PET-MAD-S 1.6 (machine-learned potential) gives Ti2CN in No. 123 (-1.6% uniaxial strain along [100]) a lowest optical phonon at the zone centre (negative if imaginary) of 248.9 cm⁻¹.
PBE gives MgCd2O3 in P-3m1 (+2% biaxial strain in the (0001) plane) a lowest optical phonon at the zone centre (negative if imaginary) of 88.51 cm⁻¹.
PBEsol predicts that MgCdTe2 in No. 160 (+0.75% biaxial strain in the (0001) plane) has a lowest optical phonon at the zone centre (negative if imaginary) of 33.46 cm⁻¹.
SevenNet-l3i5 (machine-learned potential) predicts that KNaSbNbO6 in Pmmm has a lowest optical phonon at the zone centre (negative if imaginary) of -111.9 cm⁻¹.
PBE gives SnTiSi2O8 in No. 65 a lowest optical phonon at the zone centre (negative if imaginary) of 137.7 cm⁻¹.
PET-OMAD-S (machine-learned potential) gives magnesium silicon arsenide in No. 33 a lowest optical phonon at the zone centre (negative if imaginary) of 53.67 cm⁻¹.
MACE-MPA-0 (machine-learned potential) gives KScRu2O6 in No. 38 a lowest optical phonon at the zone centre (negative if imaginary) of -45.85 cm⁻¹.
PET-OMat-S (machine-learned potential) gives AuAg5Cl6 in R3 a lowest optical phonon at the zone centre (negative if imaginary) of -45.77 cm⁻¹.
vdW-DF2 gives HgPbS2 in P4/mmm a lowest optical phonon at the zone centre (negative if imaginary) of 20.40 cm⁻¹.
PBEsol gives Li5NCl2 in R-3m (at 12 GPa) a lowest optical phonon at the zone centre (negative if imaginary) of 147.6 cm⁻¹.
rVV10 gives orthorhombic PdS2 in Pbca a lowest optical phonon at the zone centre (negative if imaginary) of 28.92 cm⁻¹.
PET-OMat-S+D3(BJ) (machine-learned potential) gives silicon diselenide in No. 152 (+0.5% biaxial strain in the (0001) plane) a lowest optical phonon at the zone centre (negative if imaginary) of 41.09 cm⁻¹.
SevenNet-l3i5 (machine-learned potential) gives CoAg2NiAl4 in I4mm a lowest optical phonon at the zone centre (negative if imaginary) of 42.06 cm⁻¹.
MEAM (force field) predicts that L12 MnNi3 in No. 221 has a lowest optical phonon at the zone centre (negative if imaginary) of 212.7 cm⁻¹.
MACE-MPA-0 (machine-learned potential) gives Pt4GeSi3 in R3m a lowest optical phonon at the zone centre (negative if imaginary) of -66.61 cm⁻¹.
PBE gives Sc2GaN3 in No. 71 (on the lattice of Sc2InN3) a lowest optical phonon at the zone centre (negative if imaginary) of -88.87 cm⁻¹.